At the DFT (LDA) level, Ge7Si3 (Imm2) shows an electron effective mass m* of 0.26 m₀.

According to TASK, BaSrSn (F4̄3m, no. 216) has an electron effective mass m* of 0.83 m₀.

At the DFT-HSE06 level, BaSr₃S₄ (Cmmm, no. 65) (remark: doubtful) shows an electron effective mass m* of 0.42 m₀.

At the DFT-r2SCAN level, KLi₂P (R3̄m, no. 166) shows an electron effective mass m* of 0.29 m₀.

At the DFT-PBEsol level, LiClF2 (R-3m) shows an electron effective mass m* of 0.93 m₀.

At the DFT-r2SCAN level, GeSn2C3 (P3m1) shows an electron effective mass m* of 0.13 m₀.

At the DFT-r2SCAN level, Sc₄S₇O (Cm, no. 8) shows an electron effective mass m* of 0.62 m₀.

At the vdW-DF-cx level, Al₂AsSb (R3m, no. 160) shows an electron effective mass m* of 0.11 m₀.